Q: What does r2SCAN give for NiB (Cmcm) (remark: without LO-TO splitting)?
A: The ω<sub>max</sub>(Γ) is 801 cm-1.

Task: estimate the r2SCAN result for Be<sub>2</sub>SSe (P-4m2) (pressurized to 3 GPa) (remark: without LO-TO splitting).
Answer: ω<sub>max</sub>(Γ) 651 cm-1

Q: What does HSE06 give for In<sub>2</sub>TaTi<sub>3</sub> (P4/mmm) (pressurized to 2.5 GPa) (remark: without LO-TO splitting)?
A: The ω<sub>max</sub>(Γ) is 262 cm-1.

Task: estimate the rVV10 result for Ga<sub>2</sub>In<sub>2</sub>Se<sub>3</sub>Te (Cm) (+2% biaxial (100) strain at constant perpendicular cell length) (remark: without LO-TO splitting).
Answer: ω<sub>max</sub>(Γ) 251 cm-1

Task: estimate the PBEsol result for Si9C (R3m) (remark: without LO-TO splitting).
Answer: ω<sub>max</sub>(Γ) 724 cm-1

Task: estimate the MACE-MPA-0 (machine-learned potential) result for AuPtAg<sub>10</sub> (Fmmm) (+3% isotropic strain within the (100) plane) (remark: without LO-TO splitting).
Answer: ω<sub>max</sub>(Γ) 151 cm-1

Q: What does PET-OMat-S (machine-learned potential) give for CuPtNb<sub>2</sub> (I4/mmm) (remark: without LO-TO splitting)?
A: The ω<sub>max</sub>(Γ) is 233 cm-1.

Task: estimate the PBEsol result for YLiTe<sub>2</sub> (P4/mmm) (remark: without LO-TO splitting).
Answer: ω<sub>max</sub>(Γ) 205 cm-1

Task: estimate the PBEsol result for ZnHg<sub>3</sub>Se<sub>2</sub>Te<sub>2</sub> (R3m) (remark: without LO-TO splitting).
Answer: ω<sub>max</sub>(Γ) 183 cm-1

Q: What does r2SCAN give for trirutile-type Bi<sub>2</sub>MgO<sub>6</sub> (+1% biaxial (001) strain at constant perpendicular cell length) (remark: without LO-TO splitting)?
A: The ω<sub>max</sub>(Γ) is 653 cm-1.

Task: estimate the HSE06 result for ZnCaLiF<sub>6</sub> (P312) (cell parameters taken from LiSrZnF<sub>6</sub>) (remark: without LO-TO splitting).
Answer: ω<sub>max</sub>(Γ) 407 cm-1

Task: estimate the PET-OMAD-S (machine-learned potential) result for CuAg<sub>2</sub>Mg (I4/mmm) (+1.2% isotropic strain within the (110) plane) (remark: without LO-TO splitting).
Answer: ω<sub>max</sub>(Γ) 264 cm-1

Task: estimate the HSE06 result for Rb2CdBr4 (I4/mmm) (remark: without LO-TO splitting).
Answer: ω<sub>max</sub>(Γ) 148 cm-1

Task: estimate the PBEsol result for HP-Bi2O3 (P31c) (+1.6% biaxial strain in the (10-10) plane, other dimensions held) (remark: without LO-TO splitting).
Answer: ω<sub>max</sub>(Γ) 541 cm-1

Task: estimate the PBEsol result for Ti2RuNiAl2 (P-6m2) (remark: without LO-TO splitting).
Answer: ω<sub>max</sub>(Γ) 377 cm-1

Task: estimate the PBEsol result for NiAs-type aluminium phosphide (remark: without LO-TO splitting).
Answer: ω<sub>max</sub>(Γ) 432 cm-1